Calculated properties

initially bare Ag(111), after adsorbing 6.9 S per nm², 0.86 nm² cell
functional: rev-vdW-DF2//r²SCAN+rVV10
remark: a rebuilt layer, which a real surface needn't reach; r2SCAN+rVV10 missed its lab check on level shifts
work function: 5.10 eV
change in work function from the unmodified surface: 0.36 eV

Si(100)-(2×1):H with H–Si–Si–H dimers, C atom (in C2HCoO2; bonded to O and Co; one of 2 alike) of the adsorbed product of the step Si-H* + CoCp(CO)2 → Si-Co(CO)2* + CpH, coverage 0.85 × 10¹⁴ cm⁻²
functional: r²SCAN on r²SCAN+rVV10 geometries
remark: the product may have lower forms
Bader charge of C (ground state): 0.94 e
range of the initial-state C 1s shifts over the like atoms (highest less lowest): 0.09 eV

uncovered (10-10) surface of hexagonal wurtzite-type ZnO, ordered monolayer of the thiol C2H6S (R-SH → RS* + H*, R = ethyl, H* on a surface anion), coverage 2.98 molecules nm⁻², 1 per surface cell
functional: rev-vdW-DF2
remark: this kind of calculation missed its lab check
monolayer thickness (from the uncoated surface's top atom to the molecules', not counting H): 3.6 Å

amorphous indium gallium zinc oxide with an atomic ratio of In:Ga:Zn = 3:1:1, O atom (bonded to 2 In and 1 Zn; to 2 In and 2 Zn without the defect; 2.99 Å from the defect) at an O vacancy with one H 3.9 Å away (charge -1; as H on metal; the missing O was bonded to 2 In and 1 Zn; the metals nearest to the vacant site are Ga at 1.1 Å, Zn at 1.8 Å, Zn at 2.0 Å, In at 3.3 Å and Zn at 3.4 Å)
functional: LAK on r²SCAN geometries
remark: such values missed their lab check; a learned potential made the glass; it may ionize in a larger cell; metals trap two of the electrons, and in HSE06 such forms are almost never as stable as charge +1
quadrupole coupling C_Q of ¹⁷O: -3.53 MHz

SiHMe3 adsorbed on fluorinated anatase TiO2(101), with 5.2 terminal F and 5.2 bridging F per nm², non-dissociative adsorption, θ = 0.86 nm⁻²
functional: ωB97M-V//r²SCAN+rVV10
remark: not checked against measurements; at best metastable, as a reacted form is lower in r2SCAN+rVV10
adsorption energy (negative if bound): -0.41 eV

cubic boron nitride, (V_B–H_i) defect complex, charge 0, spin 1, about C3v symmetry, nucleus: B with 4 N at 1.56 Å, 2.89 Å from the atom with the most spin, mean of 3 alike
functional: HSE06 hybrid DFT
remark: in a test radical the isotropic part was over 25% off the all-electron value
principal ¹¹B hyperfine value (smallest in size): -0.40 MHz
principal ¹¹B hyperfine value (middle in size): -1.42 MHz
principal ¹¹B hyperfine value (largest in size): -1.63 MHz
core-polarization part of the isotropic ¹¹B hyperfine coupling: 0.12 MHz

monoclinic zirconium(IV) oxide in P21/c, Sr_Zr, overall spin moment 1 μB when the defect charge is -1, 0 μB when it is -2
functional: HISS + one-dimensional multiphonon theory with HSE06 coupling
remark: one charge is never the lowest (negative U); the host also self-traps holes; from an extrapolated curve; near or past the s-wave limit, so it only shows fast capture; such values missed their lab check badly, and real capture can be far faster
direct multiphonon capture cross-section at 300 K (hole capture at charge -2): 1.1e-13 cm²

indium zinc oxide (amorphous, 1 In per 5 Zn), O atom (bonded to 1 In and 3 Zn; 3.94 Å from the defect) at an O vacancy (charge +2; the missing O was bonded to 2 In and 2 Zn; nearest metals Zn at 2.3 Å, Zn at 2.4 Å, In at 2.4 Å, In at 2.7 Å and Zn at 2.9 Å)
functional: r2SCAN meta-GGA
remark: such values missed their lab check; a learned potential made the glass
quadrupole coupling C_Q of ¹⁷O: -3.35 MHz
field-gradient asymmetry η: 0.60

TiN(111) with a complete NH monolayer at the would-be N positions, O atom (in CH3O3S, which has no bond to the surface; bonded to S; accepting an H bond from N; one of 3 alike) of reacted MeSO3H (split into CH3O3S (with no bond to the surface) and H (on N)), coverage 1.08 × 10¹⁴ cm⁻²
functional: r²SCAN+rVV10
remark: an idealized termination; other products may be lower
bond length O-S: 1.47 Å
hydrogen-bond length from H to its acceptor (accepted from N): 1.95 Å
height above the adsorbate-free surface's top heavy atom: 2.7 Å

HCOOH* decomposition to COOH* and H* on the (0001) face of ruthenium carrying 2.5 acetylacetonate groups per square nanometer, 1.59 nm² cell, acac: acetylacetonate
functional: harmonic transition-state theory on optB88-vdW//rev-vdW-DF2
remark: the same calculation in rev-vdW-DF2 missed its lab check on clean surfaces' barriers; the saddle is mainly another motion than the bond's breaking
log10 of the forward rate constant in s⁻¹ (200 °C): 11.3
log10 of the forward rate constant in s⁻¹ (300 °C): 11.6
log10 of the forward rate constant in s⁻¹ (400 °C): 11.8
log10 of the backward rate constant in s⁻¹ (300 °C, per site at unit coverages): 2.2

clean monoclinic HfO2(-111), reaction AlMe2(OiPr) → AlMe(OiPr)* + Me* (dissociative adsorption), 1.31 nm² supercell
functional: HSE06-D3(BJ)//r²SCAN+rVV10
theoretical gap of the thin slab with its surface states (before the step): 5.62 eV
highest occupied level of the slab (before the step, relative to vacuum): -7.55 eV
lowest unoccupied level of the slab (before the step, relative to vacuum): -1.94 eV
theoretical gap of the thin slab with its surface states (at the transition state): 5.00 eV
theoretical gap of the thin slab with its surface states (with the products adsorbed): 4.38 eV

clean (001)-oriented C54 TiSi2 surface, N atom (bonded to 2 C and Hf; one of 2 alike) of intact adsorbed Hf(NEtMe)4, coverage 0.64 × 10¹⁴ cm⁻²
functional: RPBE ΔSCF on r²SCAN+rVV10 geometries
remark: not checked against measurements; the thin slab distorts; the surface is metastable, as it has a lower form; the hole is probably overscreened in this small cell; a charge-transfer final state, so the main line may lie higher
core-level N 1s binding-energy shift (relative to N bonded to 2 C and Hf in gaseous Hf(NEtMe)4, after adding the adsorbate-free surface's work function): -0.82 eV

SiH2I2(a) → SiH2I(a) + I(a) on Si-terminated NiSi2(111) predosed to a coverage of 8.7 Cl atoms/nm², surface cell area 1.15 nm²
functional: rev-vdW-DF2
remark: this method missed its lab check on clean surfaces' barriers; the barrier may be too high, as the path starts above the reactants' lowest state; the surface itself rearranges; the layer rearranges into a higher form than its reference, and a lower one may exist; it binds differently on the clean surface
energy of the transition state less that on the clean surface, both relative to the gas: 2.37 eV

Al in Fm-3m, randomly placed Mg atoms on Al sites, 25.0 per 100 lattice sites
functional: DFT (PBEsol)
typical distance from Mg to the nearest Mg: 2.94 Å
typical distance from Mg to the nearest Al: 2.88 Å
typical distance from Al to the nearest Al: 2.84 Å

C on O's site with added H near the interface of amorphous SiO2 on β-Ga2O3(-201), 3.2 Å into the β-Ga2O3 from interface 1
functional: HISS
remark: one site in one model; includes a wider rearrangement of the stack; an unsure charge correction; its depth differs with its charge; the passivant doesn't stay bonded at the defect; not checked against measurements
binding energy (positive if bound) relative to a free H atom (Fermi level at the VBM of β-Ga2O3): 8.58 eV

amorphous SiO2 with 4.1 OH per nm², reaction O-H* + O-SiI3* → (O)2SiI2* + HI (later ligand exchange; following O-H* + SiI4 → O-SiI3* + HI; the grafted Si is bonded to one O of the surface), 1.45 nm² cell
functional: HSE06-D3(BJ)//r²SCAN+rVV10
remark: r2SCAN+rVV10 missed its lab check on barriers; one patch of a glass that a learned potential made
activation barrier: 1.42 eV
reverse barrier (from the adsorbed products): 1.29 eV

clean W(110), C atom (in C4H10AlO; bonded to H, O and 2 C) of the adsorbed product of the step AlMe2(OiPr) → AlMe(OiPr)* + Me*, coverage 0.88 × 10¹⁴ cm⁻²
functional: PBEsol ΔSCF on r²SCAN+rVV10 geometries
remark: its lab check passed, but had no case like this; the product may have lower forms
core-level C 1s binding energy (from the Fermi level, calibrated to one measured line): 286.28 eV

reaction SiH3N(CH3)2* → N(CH3)2* + SiH3* on Si-terminated PtSi(011) (axes b < a < c) precovered with 3.8 N(CH3)2 per nm², surface cell area 1.58 nm²
functional: harmonic transition-state theory on r²SCAN+rVV10//rev-vdW-DF2
remark: the same calculation in rev-vdW-DF2 missed its lab check on clean surfaces' barriers; may be too fast, as any rise to the separated fragments isn't counted
log10 of the forward rate constant in s⁻¹ (200 °C): 7.9
log10 of the forward rate constant in s⁻¹ (300 °C): 8.8
log10 of the forward rate constant in s⁻¹ (400 °C): 9.4

the aqueous cleavage of the Si-O bond of SiH(GeH3)2-OH (a cluster model of SiGe) by F⁻, 3 further explicit waters, etchant at 1 mol/L, associative path
functional: ωB97M-V/SMD//B3LYP-D4
remark: this method missed its lab check
Gibbs energy of the reactant complex relative to the separated reactants (25 °C): 19.8 kJ/mol
Gibbs energy of the first transition state relative to the separated reactants (Si-F forms, 25 °C): 37.1 kJ/mol
Gibbs energy of the intermediate relative to the separated reactants (adduct, 25 °C): 23.8 kJ/mol
Gibbs energy of the product complex relative to the separated reactants (25 °C): 88.6 kJ/mol

C on O's site near the interface of amorphous HfO2 on amorphous InGa3Zn2O8, 1.9 Å into the amorphous InGa3Zn2O8 from interface 1
functional: HSE06 hybrid DFT
remark: one site in one model; one charge is only metastable; the glass itself may hold the carrier; includes a wider rearrangement of the stack; an unsure charge correction; this method missed its lab check
transition level above valence band of amorphous InGa3Zn2O8 (+6/+4): 2.88 eV

gaseous SbCl2(SMe), name: dichloro(methanethiolato)antimony
functional: binary-encounter-Bethe (BEB) theory on Hartree-Fock orbitals with an ωB97M-V threshold
remark: not checked against measurements
total electron-impact ionization cross section at 10 eV: 0.105 Å²
total electron-impact ionization cross section at 12 eV: 0.800 Å²
total electron-impact ionization cross section at 15 eV: 2.88 Å²

indium zinc oxide (amorphous, 1 In per 1 Zn), O atom (bonded to 2 In and 2 Zn; 2.39 Å from the defect) at an O vacancy with one H 4.2 Å away (charge +1; as H on metal; the missing O was bonded to 3 In and 1 Zn; the metals nearest to the vacant site are In at 2.0 Å, In at 2.3 Å, In at 2.5 Å, Zn at 2.6 Å and Zn at 2.6 Å)
functional: r2SCAN meta-GGA
remark: such values missed their lab check; a learned potential made the glass
quadrupole coupling C_Q of ¹⁷O: 1.21 MHz
field-gradient asymmetry η: 0.67

clean Ir(111), band of the Ir-H stretch of IrH bonded to 9 Ir (one mode per cell) at the reacting site before the step Br* + H* → HBr (earlier: HBr dissociates at a bond to H), cell area 1.0 nm²
functional: rev-vdW-DF2
remark: not checked against measurements
infrared intensity (per cell, field normal to the surface): 0.6 km/mol

Au (single atom) / free-standing pristine 1L 1T-ZrS2, at the preferred binding site
functional: r²SCAN+rVV10
distance from the sheet's mid-plane: 2.00 Å
Bader charge of Au: 0.08 e
shortest Au-S distance: 2.39 Å
shortest Au-Zr distance: 2.98 Å

ordered Hf0.5Zr0.5O2 in Pc, Ta_Hf, overall spin moment 2 μB when the defect charge is -1, 1 μB when it is -2
functional: HSE06 hybrid DFT
remark: one charge is never the lowest (negative U)
mass-weighted displacement ΔQ between the charge states (-1/-2): 8.43 amu^½ Å
largest displacement of an atom between the charge states (-1/-2): 0.53 Å

single Pd-for-Cu substitution in the uppermost atomic plane of Cu(111)
functional: rev-vdW-DF2
remark: this method missed its lab check on pure metals
substitution energy (Pd taken from solid Pd, Cu returned to solid Cu): -0.48 eV
segregation energy (from the like site 4.1 Å deep, negative if this site is favored): -0.06 eV

Mg-doped polar orthorhombic (Pca2_1) ZrO2 with Mg on 3.12% of cation sites, compensating vacancies on 1.56% and uncompensated vacancies on 1.56% of the O sites, 0 GPa, Zr31MgO62 quasirandom supercell, single configuration
functional: HSE06 hybrid DFT
remark: not checked against measurements
Hill bulk modulus: 199 GPa
Hill shear modulus: 99 GPa

Zn in place of one Ni atom 4.3 Å below the Al-terminated NiAl(100) surface
functional: RPBE on rescaled rev-vdW-DF2 geometries
remark: the same calculation in rev-vdW-DF2 missed its lab check on pure metals; the clean slab may be magnetic
substitution energy (Zn taken from solid Zn, Ni returned to ferromagnetic solid Ni): 1.55 eV

columbium in Im-3m, freestanding [100]-oriented nanowire, 2.05 nm in diameter,, 60-atom repeat unit
functional: r2SCAN meta-GGA
remark: not checked against measurements
excess energy over the bulk crystal (0 K): 0.522 eV/atom
excess energy per nominal surface area (0 K): 2.35 J/m²

diamond(111), with one H on each top C atom, after adsorbing 18.3 O per nm², 0.88 nm² cell
functional: r²SCAN+rVV10
remark: this method missed its lab check on level shifts
shift of the vacuum level from the unmodified surface (against the potential deep in the slab): 1.95 eV

N diffusion into the Al/Rh-terminated RhAl(110) surface, 5.3 nitrogen adatoms per square nanometer (4 per cell), all left on the surface but the most weakly bound, which moves from its best surface site to its best buried site no deeper than 2.15 Å
functional: rev-vdW-DF2
remark: not checked against measurements; metastable, as a structure with two adatoms bonded lies lower; the highest saddle may be that of a move along the surface
zero-point correction to the barrier: -0.02 eV

β-phase Si3N4(0001) with mixed surface termination, 6.0 NH2 plus 6.0 NH per nm², etch step F2(g) → 2 F (near the surface, with no covalent bond to it), with none of the surface's bonds parted, where those two aren't free atoms, but lie 2.0 Å apart as the molecule's anion (the first reaction of F2 near the Si-N back bond of (*N)2SiF2; once the site has reacted with 1 HF; the site also has a dative bond to *NH2), 1.50 nm² surface cell
functional: r²SCAN+rVV10
remark: this method missed its lab check on barriers; another bond may react more easily; no saddle was found
activation barrier (from the start of the path): 0.00 eV